Oxygen at the nitrogen position paired with interstitial hydrogen in h-BN (P63/mmc) (at the measured lattice, charge +1, Cs symmetry, local vibrational mode: the only one, mainly a stretch of B-H) was studied in r2SCAN, where its kinetic energy distribution (KED) fraction for the H atom in the defect equals 0.84, its kinetic energy fraction of the mode localized on a B neighbor at 1.32 Å from the defect H equals 0.03 and its angle of the mode eigenvector to the crystallographic c axis at the defect's hydrogen atom equals 1 °.